Calculated properties

formula; space group; case; method; remark; result
diamond cubic silicon; -; indium-gallium pair (InSi–GaSi), charge -1, spin 1/2, about C3v symmetry, nucleus: Si with 4 Si at 2.35 to 2.36 Å, 3.65 Å from the atom with the most spin, mean of 3 alike; HSE06; -; "Voronoi spin population of the atom 0.031 electrons; site-projected net spin of s character (PAW sphere) 0.003 electrons; site-projected net spin of p character (PAW sphere) 0.011 electrons; d-orbital spin population in the atom's PAW sphere 0.001 electrons"
4H-silicon carbide; -; nickel interstitial (Ni_{i}), 4H polytype, charge +2, spin 1, about C3v symmetry, nucleus: Si with 4 C at 1.79 to 1.98 Å and 1 Ni at 2.15 Å, 2.15 Å from the atom with the most spin, mean of 3 alike; HSE06; -; "Voronoi spin population of the atom 0.013 electrons; site-projected net spin of p character (PAW sphere) 0.013 electrons"
alpha-quartz silicon dioxide; P3_221; aluminum-on-silicon substitution (AlSi), charge 0, spin 1/2, about C1 symmetry, nucleus: Si with 4 O at 1.60 to 1.62 Å, 3.56 Å from the atom with the most spin; PBEsol on HSE06 geometries; HSE06, which gave the structure, may spread the hole too far; Voronoi spin population of the atom 0.000 electrons